formula  space group  system  theory  remark  result
Ba3SrSi2O8  P-3m1  electrons  HSE06 with spin–orbit coupling  -  highest power factor over relaxation time (300 K) 12 ×10¹⁰ W/(m K² s); highest power factor over relaxation time (600 K) 33 ×10¹⁰ W/(m K² s); highest power factor over relaxation time (900 K) 54 ×10¹⁰ W/(m K² s)
tetragonal Ti2Co2Pd  P4/mbm  -  r2SCAN with spin–orbit coupling  -  orbital moments (spins along c, Co) 0.039 μB
rhombohedral AuGeP  R3m  197Au Mössbauer spectrum  r²SCAN  -  quadrupole splitting (Au) -6.24 mm/s; field gradient Vzz (Au) -58.8 ×10²¹ V/m²; field gradient's asymmetry (Au) 0.00
CuZn(110) on Sr-ended SrVO3(001) (cubic perovskite structure)  -  -  r2SCAN+rVV10  -  spacing 3.17 Å
MoOs3  P63/mmc  -  r²SCAN  -  quadrupole coupling size (Os) 147 MHz; highest NQR line (Os) 74.0 MHz
tetragonal Y2Rh3IrSi4  P-4m2  193Ir Mössbauer spectrum  r²SCAN  -  quadrupole splitting (Ir) 1.41 mm/s; field gradient Vzz (Ir) 9.12 ×10²¹ V/m²; field gradient's asymmetry (Ir) 0.00
Ni2RhIr  Pmm2  193Ir Mössbauer spectrum  r²SCAN  -  quadrupole splitting (Ir) 1.00 mm/s; field gradient Vzz (Ir) 6.03 ×10²¹ V/m²; field gradient's asymmetry (Ir) 0.66
orthorhombic V6Mn5Ir  Immm  -  r²SCAN  -  field gradient Vzz (Ir) -1.87 ×10²¹ V/m²; field gradient's asymmetry (Ir) 0.95; quadrupole coupling size (Ir) 36.9 MHz; highest NQR line (Ir) 21.0 MHz
Fe4Rh3Pd2  C2/m  -  r2SCAN with spin–orbit coupling  -  orbital moments (spins along [−0.86 0 1], Pd) 0.040 μB; orbital moments (spins along [1 0 0.91], Pd) 0.035 μB
orthorhombic YNi4Pt  Cmmm  -  r²SCAN  -  field gradient Vzz (Pt) -26.6 ×10²¹ V/m²; field gradient's asymmetry (Pt) 0.68
Nd2HgO4  C2/m  -  r²SCAN  -  field gradient Vzz (Hg) -68.5 ×10²¹ V/m²; field gradient's asymmetry (Hg) 0.10; quadrupole coupling size (Hg) 641 MHz; highest NQR line (Hg) 321 MHz
TiTa2VC4  P2/m  -  r2SCAN with spin–orbit coupling  -  orbital moments (spins along [0.10 0 1], V) 0.001 μB
hexagonal Mg2InN  P6_3/mmc  -  r²SCAN  -  daylight through a 10 nm film 41 %
rhombohedral SnS2  R-3m  hole carriers  HSE06 with spin–orbit coupling  -  highest power factor over relaxation time (300 K) 63 ×10¹⁰ W/(m K² s); highest power factor over relaxation time (600 K) 110 ×10¹⁰ W/(m K² s); highest power factor over relaxation time (900 K) 130 ×10¹⁰ W/(m K² s)
Nb5Si3B  P63/mcm  neutral Si vacancy, Si-rich  r²SCAN  ends as B on Si's site beside a vacancy of B  defect formation energy 1.94 eV
orthorhombic SrLaAuTe2Se  Cmcm  -  r2SCAN+rVV10  -  field gradient Vzz (Au) -8.94 ×10²¹ V/m²; field gradient's asymmetry (Au) 0.56; quadrupole coupling size (Au) 118 MHz; highest NQR line (Au) 62.1 MHz